First-principles data

1. BaCdPF in R-3m: AFQMC on cohesion (with the RPA's size correction) E_coh (AFQMC) 3.80 eV atom⁻¹, ratio of the correlation contribution to the total cohesive energy 36 %
2. Cs2S in Fm-3m, No. 225: AFQMC on cohesion (with the RPA's size correction) E_coh (AFQMC) 2.74 eV atom⁻¹, ratio of the correlation contribution to the total cohesive energy 41 %; vs lab value: Cs2S (Pnma): cohesive energy = 188.6 kcal/mol (experimental atomization energy per formula unit)
3. Li4Hg2O3 in C2/m: AFQMC on cohesion (with the RPA's size correction) E_coh (AFQMC) 3.21 eV atom⁻¹, ratio of the correlation contribution to the total cohesive energy 44 %
4. MgB2C2 in Pnnm, No. 58: AFQMC on cohesion (with the RPA's size correction) E_coh (AFQMC) 5.92 eV atom⁻¹, ratio of the correlation contribution to the total cohesive energy 26 %
5. Sr4CaO5 in I4/m, No. 87: AFQMC on cohesion (with the RPA's size correction) E_coh (AFQMC) 5.26 eV atom⁻¹, ratio of the correlation contribution to the total cohesive energy 36 %
6. WO2 in P6_3/mmc, No. 194: AFQMC on cohesion (with the RPA's size correction) E_coh (AFQMC) 6.72 eV atom⁻¹, ratio of the correlation contribution to the total cohesive energy 58 %; vs lab value: WO2 (monoclinic, P21/c): cohesive energy = 6.6854 eV per atom (0 K)
7. BaMg2O3 in Immm, No. 71: AFQMC on cohesion (with the RPA's size correction) E_coh (AFQMC) 5.12 eV atom⁻¹, ratio of the correlation contribution to the total cohesive energy 34 %
8. BaInBi in P3m1, No. 156: AFQMC on cohesion (with the RPA's size correction) E_coh (AFQMC) 3.05 eV atom⁻¹, ratio of the correlation contribution to the total cohesive energy 55 %
9. quartz (SiO2) in P3_221, No. 154: AFQMC on cohesion (with the RPA's size correction) E_coh (AFQMC) 6.47 eV atom⁻¹, ratio of the correlation contribution to the total cohesive energy 29 %; vs lab value: cohesive energy = 1851 kJ/mol (quartz, 0 K)
10. MgZr3O4N2 in P1, No. 1: AFQMC on cohesion (with the RPA's size correction) E_coh (AFQMC) 6.90 eV atom⁻¹, ratio of the correlation contribution to the total cohesive energy 35 %
11. alpha-LiMgP: AFQMC on cohesion (with the RPA's size correction) E_coh (AFQMC) 3.15 eV atom⁻¹, ratio of the correlation contribution to the total cohesive energy 38 %
12. LiBe2AlO4 in R3m, No. 160: AFQMC on cohesion (with the RPA's size correction) E_coh (AFQMC) 5.93 eV atom⁻¹, ratio of the correlation contribution to the total cohesive energy 27 %
13. rocksalt ScN: AFQMC on cohesion (with the RPA's size correction) E_coh (AFQMC) 6.41 eV atom⁻¹, ratio of the correlation contribution to the total cohesive energy 38 %; vs lab value: cohesive energy = 6.7 eV per atom (rock-salt)
14. LiY2O2N in R3m, No. 160: AFQMC on cohesion (with the RPA's size correction) E_coh (AFQMC) 6.18 eV atom⁻¹, ratio of the correlation contribution to the total cohesive energy 33 %
15. sinoite (Si2ON2): AFQMC on cohesion (with the RPA's size correction) E_coh (AFQMC) 6.23 eV atom⁻¹, ratio of the correlation contribution to the total cohesive energy 34 %
16. LiInS in P4/nmm: AFQMC on cohesion (with the RPA's size correction) E_coh (AFQMC) 3.28 eV atom⁻¹, ratio of the correlation contribution to the total cohesive energy 42 %